Simulation summary

Calculations on Ga_Cd (site 3 of 6) in Cd3SSe2 (P3m1, trigonal) (substitution level 1/18) with DFT (r2SCAN) yield a cell parameter a of 4.284 Å, a lattice parameter c of 20.90 Å, a ⟨d_NN⟩ (dopant site, 4-fold coordination) of 2.441 Å and a ΔV/V (per-atom volumes) of -0.123 %. With DFT (r2SCAN), we obtain for Cu substituting for Mg in Mg2Cd3S4Te (I-4m2) (25% Cu) a cell parameter a of 4.199 Å, a lattice parameter c of 28.76 Å, a ⟨d_NN⟩ (dopant site, 4-fold coordination) of 2.330 Å and a ΔV/V (per-atom volumes) of -2.340 %. With DFT (r2SCAN), we obtain for Cr_W (site 1 of 2) in TiW4Si10 (titanium tungsten silicide) (I4/mmm, tetragonal) (Cr doping level: 25%) a cell parameter a of 3.177 Å, a lattice parameter c of 39.17 Å, a ⟨d_NN⟩ (dopant site, 10-fold coordination) of 2.536 Å and a ΔV/V (per-atom volumes) of -2.464 %. With DFT (r2SCAN), we obtain for Bi_Sc in Sc2AsSe (P63/mmc, hexagonal) (Bi doping level: 6.25%) a cell parameter a of 3.872 Å, a lattice parameter c of 13.01 Å, a ⟨d_NN⟩ (dopant site, 6-fold coordination) of 2.912 Å and a ΔV/V (per-atom volumes) of 2.338 %.